Crystal & Symmetry & System & Functional & Remark & Result \\
\hline
initially bare Si0.5Ge0.5(100), with buckled dimers (p(2×2)), after adsorbing 1.6 Cl per nm² & - & 1.23 nm² cell & r2SCAN+rVV10 & one random arrangement of the alloy; this method missed its lab check on level shifts & vacuum-level shift ΔE_vac from the unmodified surface, with the slab-interior potential as reference 0.35 eV \\
bare Ru(0001) & - & Br atom (bonded to Si, and to Ru of the surface; one of 3 alike) of intact adsorbed SiBr4, coverage 0.99 per nm² & r2SCAN+rVV10 & at best metastable, as a reacted form is lower & interatomic distance between bonded Br and Si atoms 2.28 Å; Br–Ru bond length to the surface 2.63 Å; vertical offset Δz from the highest non-H atom of the pre-adsorption surface 2.6 Å \\
reaction Si2Cl6* → 2 SiCl3* on Ni-terminated δ-Ni2Si(100) (axes b < a < c) precovered with 3.8 Cl per nm² & - & slab cell with a surface area of 1.05 nm² & RPBE//rev-vdW-DF2 & the barrier may be too high, as the path starts above the reactants' lowest state; the surface itself rearranges; the layer rearranges into a higher form than its reference, and a lower one may exist; any barrier to entering the layer is left out; only an estimate, as no saddle converged & apparent activation barrier, referenced to the gas-phase reactant 1.68 eV \\
α-cristobalite SiO2(101) with 4.9 single silanols per nm² & - & reaction O-InMe2* + tBuOH → O-InMe(OtBu)* + CH4 (co-reactant's ligand exchange; following O-H* + InMe3 → O-InMe2* + CH4; the grafted In is bonded to one O and one OH of the surface), 1.63 nm² cell & r2SCAN+rVV10 & not checked against measurements & reactant adsorption energy (negative if bound) -1.08 eV; final-state energy with the by-product desorbed, referenced to the isolated reactants -1.14 eV; relative energy of the adsorbed product state before desorption (separated reactants = 0) -1.31 eV; desorption energy of the gaseous byproduct 0.17 eV \\
step RuF5* → RuF4* + F* on F-precovered CsCl-type RuSi(110) (Ru/Si termination, 10.3 F nm⁻²) & - & slab cell with a surface area of 0.97 nm² & optB88-vdW//rev-vdW-DF2 & the same calculation in rev-vdW-DF2 missed its lab check on clean surfaces' barriers; the layer has a lower arrangement that the search missed; the surface itself rearranges; counts from the reactant's rearranged layer; the top may be too high, as its layer is in a higher form than the reactant's; the search may have missed a lower arrangement of the layer; may include a further rebuilding of the surface; the layer is metastable; no saddle was found on the path & highest energy along the proposed pathway minus the clean-surface value, both relative to the gas phase 0.01 eV \\
HfO2 & Pca21 & Ta on Hf's site next to interstitial H, charge -3, spin 1/2, about C1 symmetry, nucleus: Hf with 7 O at 2.04 to 2.27 Å, 3.47 Å from the atom with the most spin & hybrid DFT (HSE06) & the electron may be partly the host's own & net unpaired spin inside the atomic Voronoi polyhedron 0.002 electrons; atomic d spin population ρd (PAW sphere) 0.002 electrons \\
Al3Ni2 & #164 & free-standing [2-1-10] NW (diameter 1.08 nm), modeled as a periodic Al16Ni11 cell of 27 atoms & RPBE on rescaled r2SCAN geometries & - & density of states at the Fermi level 0.537 states/(eV atom) \\
W substituting for Ru at the coincidence interface of RuAl(110) with Si-terminated 3C-SiC(111) & - & one solute atom per 1.64 nm², matched at 13:20 surface cells, rotated by 16.1°, SiC strained by 0.8% and -1.3% & RPBE & the same calculation in r2SCAN missed its lab check; an idealized interface, with no sites tried inside the SiC; includes a transfer of charge that parted faces wouldn't have & Rice-Wang change in work of separation per solute atom, solute on the SiC fracture surface (negative if embrittling) 1.81 eV \\
wurtzite gallium(III) nitride & - & vacancy-Mn pair (Va_{N}–Mn_{Ga}), charge +2, spin 3/2, about Cs symmetry, nucleus: Ga with 3 N at 1.89 to 1.90 Å, 3.48 Å from the atom with the most spin, mean of 2 alike & DD-PBE0 on HSE06 geometries & may be spin-contaminated; the isotropic part lacks core polarization & A_iso(⁶⁹Ga) -25.0 MHz; ⁶⁹Ga anisotropic hyperfine parameter b (A∥ = a + 2b) -8.23 MHz \\
amorphous Ga2O3 & - & Ga atom (bonded to 4 O; 3.17 Å from the defect) at interstitial H (charge -1; as H on metal; nearest metals Ga at 1.7 Å, Ga at 1.9 Å, Ga at 2.8 Å, Ga at 3.2 Å and Ga at 3.3 Å) & DFT (r2SCAN) & not checked against measurements; a learned potential made the glass; usually not the lowest form at this charge; without the cell's charged background, about 0.2 eV higher per unit of positive charge; with the core hole its sign may differ & initial-state Ga 1s core-level binding energy shift relative to the Ga average in the defect-free film -0.12 eV; change in the atom's initial-state Ga 1s binding energy on introducing the defect -0.07 eV \\
amorphous phase of In-Ga-Zn-O with 1:3:2 cation stoichiometry & - & Zn atom (bonded to 4 O; 3.15 Å from the defect) at an O vacancy (charge +2; the missing O was bonded to 1 In and 2 Ga; nearest metals In at 2.2 Å, Ga at 2.4 Å, Ga at 2.8 Å, Ga at 2.9 Å and Zn at 3.0 Å) & DFT (r2SCAN) & not checked against measurements; a learned potential made the glass; without the cell's charged background, about 0.2 eV higher per unit of positive charge; with the core hole its sign may differ & initial-state Zn 1s core-level binding energy shift relative to the Zn average in the defect-free film -0.09 eV; change in the atom's initial-state Zn 1s binding energy on introducing the defect 0.01 eV \\
amorphous gallium zinc oxide with an atomic Ga:Zn ratio of 1:5 & - & O atom (bonded to 1 Ga and 2 Zn; 3.96 Å from the defect) at an O vacancy (charge +2; the missing O was bonded to 4 Zn; nearest metals Zn at 2.1 Å, Zn at 2.4 Å, Zn at 2.6 Å, Zn at 3.0 Å and Ga at 3.2 Å) & DFT (r2SCAN) & not checked against measurements; a learned potential made the glass; includes a lasting rearrangement of the glass; without the cell's charged background, about 0.2 eV higher per unit of positive charge; with the core hole its sign may differ & initial-state O 1s core-level binding energy shift relative to the O average in the defect-free film -0.44 eV; change in the atom's initial-state O 1s binding energy on introducing the defect -0.20 eV \\
HF2⁻-induced splitting of the Si–N bond of the water-solvated silicon nitride cluster SiF3-NHSiH3 & - & with 1 more explicit water and 1 M etchant, adduct-forming associative path & ωB97M-V/SMD//B3LYP-D4 & this method missed its lab check; the vibrations don't confirm a saddle; with so few waters the separated reactants lie too high, so the etchant seems too reactive & G(TS1) − G(separated reactants) for Si–F formation at 25 °C 24.0 kJ mol⁻¹ \\
Al on Mo's site beside a vacancy of S in free-standing monolayer 2H-MoS2 & - & - & r2SCAN+rVV10 + spin-orbit coupling & such values missed their lab check & (−/2−) CTL above the VBM 2.15 eV; (−/2−) CTL below the CBM -0.42 eV; position of the -1/-2 defect transition level relative to E_vac -3.98 eV \\
zircon-type hafnium orthosilicate & - & Y-Ti pair (Y_{Hf}–Ti_{Hf}), charge 0, spin 1/2, about C1 symmetry, nucleus: Ti with 8 O at 1.96 to 2.57 Å, part of the defect, 2.18 Å from the atom with the most spin & DD-PBE0 on HSE06 geometries & - & net unpaired spin inside the atomic Voronoi polyhedron -0.024 electrons \\
Al(CH3)2 adsorbed on Al-terminated Al3Ta(110) precovered with 17.2 F per nm² & - & slab cell with a surface area of 1.4 nm² & r2SCAN+rVV10//rev-vdW-DF2 & the same calculation in rev-vdW-DF2 missed its lab check on clean surfaces; the surface itself rearranges; the layer rearranges into a lower form than its reference; may include a further rebuilding of the surface; the layer is metastable; it binds differently on the clean surface & shift in adsorption energy vs. the clean surface (positive if weaker) -0.69 eV \\
otherwise clean Ge(001)-2×1 & - & reaction SnH2* → Sn* + H2(g) (elimination from an adsorbed fragment; the group's H leaves with one of its own H atoms) bridging neighbouring atoms of two dimers in one row (Ge and Ge), 2.56 nm² cell & transition-state theory on HSE06-D3(BJ)//r2SCAN+rVV10 & not checked against measurements; a state with two lone dangling bonds may have a lower, spin-polarized form; the surface rearranged as it relaxed & log10 of k in 1/s for the activated step at a temperature of 300 °C 5.3; log10 of k in 1/s for the activated step at a temperature of 400 °C 6.4; log10 of k in 1/s for the activated step at a temperature of 500 °C 7.3 \\
SiF4(ads) → SiF3(ads) + F(ads) on TaSi2(10-12) (Si termination, Cl precoverage 3.9 nm⁻²) & - & slab cell with a surface area of 1.53 nm² & optB88-vdW//rev-vdW-DF2 & not checked against measurements & reaction energy with each species adsorbed separately -0.34 eV \\
(100) surface of copper, initially bare, with 7.9 chlorine atoms added per square nanometer & - & recoil ejection of CuCl from the surface, whole CuCl group kicked away from the surface along its normal, ligands shared with neighbours included, 8 Cu-Cu, 1 Cu-Cl and 3 Cl-Cu surface bonds, Cu 1.66 Å below the topmost atom, 1.01 nm² slab cell at 0 K & DFT (r2SCAN) & - & average Bader charge on the bonded Cl neighbours prior to recoil -0.53 e; average Bader charge on the bonded Cu neighbours prior to recoil 0.15 e \\
V_Ga near the interface of SiO2 on the polar faces of GaN & - & 1.2 Å deep in GaN from interface 2, the N-polar (000-1) face of GaN in contact with SiO2, 4-fold N coordinated & HISS & one site in one model; the defect moves or rebonds away from this site; not converged with the cell's size; an unsure charge correction; the same calculation in HSE06 missed its lab check & effective Hubbard correlation energy U of the defect at charge -2 0.23 eV \\
alpha-aluminium oxide & #167 & Y-Ca pair (Y_{Al}–Ca_{Al}), charge 0, spin 1/2, about C1 symmetry, nucleus: Ca with 6 O at 2.04 to 2.47 Å, part of the defect, 2.47 Å from the atom with the most spin & hybrid DFT (HSE06) & the isotropic part lacks core polarization & Ca-43 hyperfine principal value with the smallest modulus 2.73 MHz; intermediate-magnitude principal value of the ⁴³Ca hyperfine tensor 4.70 MHz; ⁴³Ca principal hyperfine constant A3 (largest in magnitude) 4.83 MHz \\
TiSi2 & P6222 & C40 structure, in shear on (11-21) along [-12-1-3], other stresses relaxed & DFT (r2SCAN) & - & stiffness of the softest long-wavelength acoustic mode at a shear strain of 24.5% 8.7 GPa \\
cubic Y2O3 & Ia-3 & Zr on Y's site next to interstitial O, charge -1, C1 symmetry, local vibrational mode: the 2nd highest of 3 & DFT (r2SCAN) & its lab check passed, but had no case like this; may lie within the host's longitudinal optical band & harmonic vibrational wavenumber 635 1/cm; ω_harm (¹⁶O→¹⁸O at defect O) 631 1/cm; harmonic vibrational frequency with one ¹⁶O atom 2.50 Å from the defect's O replaced by ¹⁸O 631 1/cm \\
oxygen vacancy in 1:1:4 amorphous In-Ga-Zn oxide (In:Ga:Zn cation ratio) & - & - & DD-PBE0 + transition-state theory with r2SCAN prefactors & a learned potential made the glass; not checked against measurements & standard deviation among samples of the activation energy of the defect diffusivity D, charge +2, 100 to 400 °C 0.16 eV \\
IrO2/ZnO/IrO2 stack in short circuit ((0001)-oriented wurtzite film, O-terminated (101) electrodes) & - & 8 cation planes thick, rutile IrO2 strained to fit the film, abrupt single-domain model & PBEsol on r2SCAN+rVV10 geometries & the same calculation in HSE06 missed its lab check; sensitive to spin; a band edge is near the Fermi level in r2SCAN+rVV10, so carriers may spill into the film & φBn at the interface where P points from the electrode into the film 0.28 eV; electron Schottky barrier height with polarization pointing toward the interface -0.31 eV; p-type Schottky barrier with polarisation pointing away from the interface 0.44 eV; hole injection barrier at the electrode to which the polarization points 1.03 eV \\
tantalum mononitride (TaN) & #225 & freestanding (111) thin film (t = 2.92 nm), 23 atomic layers, symmetric Ta termination & DFT (r2SCAN) & - & geometry-optimised interlayer separation (layers 1 and 2 from the top) 1.185 Å; geometry-optimised interlayer separation (layers 2 and 3 from the top) 1.240 Å; geometry-optimised interlayer separation (layers 3 and 4 from the top) 1.276 Å \\
monoclinic (P21/c) Hf0.5Zr0.5O2 with Y on 3.12% of the cation sites and F on 1.56% of the anion sites & - & stress-free, one quasi-random Zr16Hf15YO63F cell & HSE06 on r2SCAN+rVV10 geometries & not checked against measurements & highest occupied level relative to that of the polar Pca2_1 phase, aligned at the anions 0.01 eV; ΔE_CBM vs polar Pca21 phase (anion alignment) -0.27 eV \\
B4 zinc(II) oxide & - & Te atom occupying an O lattice site (Te_{O}), total spin moment of 1 μB in the +1 charge state and 0 μB in the 0 charge state & HSE06 + one-dimensional multiphonon theory & other routes probably dominate; such values missed their lab check badly, and real capture can be far faster & electron capture cross-section σn at room temperature via direct multiphonon emission, defect charge q = +1 before capture 6.7e-21 cm²; electron capture cross-section σn at 150 K via direct multiphonon emission, defect charge q = +1 before capture 1.2e-21 cm²; electron capture cross-section σn at 450 K via direct multiphonon emission, defect charge q = +1 before capture 3.3e-20 cm²; direct multiphonon electron capture coefficient at room temperature for the defect in charge state +1 1.6e-13 cm³/s; Eσ for electron capture near 300 K, initial charge state q = +1 0.09 eV \\
the gas-phase protolysis MoH2Cp2 + CH3CH(CH3)OH → MoH(CH3CH(CH3)O)Cp2 + H2 & - & - & transition-state theory with Eckart tunneling on PW6B95-D3(BJ)//ωB97X-D3(BJ) & the same calculation in ωB97M-V missed its lab check on rates & log₁₀ of the second-order rate constant (cm³ molecule⁻¹ s⁻¹) in the infinite-pressure limit at 100 °C -45.6; log₁₀ of the second-order rate constant (cm³ molecule⁻¹ s⁻¹) in the infinite-pressure limit at 200 °C -39.3; log₁₀ of the second-order rate constant (cm³ molecule⁻¹ s⁻¹) in the infinite-pressure limit at 300 °C -35.0; log₁₀ of the second-order rate constant (cm³ molecule⁻¹ s⁻¹) in the infinite-pressure limit at 400 °C -32.0 \\
ZnF2(110) surface with one added formula unit of ZnF2 & - & ligand transfer F* + SiCl4 → Cl* + SiFCl3, which hands Cl to the added Zn atom (originally bonded to 5 F), 1.65 nm² slab cell & RPBE//r2SCAN+rVV10 & r2SCAN+rVV10 missed its lab check on barriers; a barrierless path may exist & activation energy from the adsorbed state 0.03 eV; transition-state energy relative to the separated reactants 0.42 eV; reverse barrier from the adsorbed products 1.06 eV \\
bare Al(111) surface & - & ordered monolayer of the amine C4H11N (R-NH2 → RNH2*, R = butyl), 1-molecule cell, 3.63 molecules/nm² & BEEF-vdW on rev-vdW-DF2 geometries & this kind of calculation missed its lab check; such changes were mostly too negative; a thicker slab binds a little more weakly & work function shift ΔΦ on coating -2.40 eV \\
amorphous indium gallium oxide with an atomic In:Ga ratio of 3:1 & - & In atom (neighbours O at 2.01, 2.18, 2.19, 2.31 and 2.34 Å; H at 1.86 Å; nearest metal In at 3.12 Å; 1.86 Å from the defect) at an O vacancy holding one H (charge +1; as H on metal; the missing O was bonded to 3 In and 1 Ga; nearest metals In at 2.0 Å, In at 2.1 Å, Ga at 2.1 Å, In at 2.7 Å and Ga at 3.7 Å) & LAK on r2SCAN geometries & such values missed their lab check, which had only other elements; a learned potential made the glass & nuclear quadrupole interaction constant C_Q(¹¹⁵In) -281 MHz; electric field gradient asymmetry parameter 0.65 \\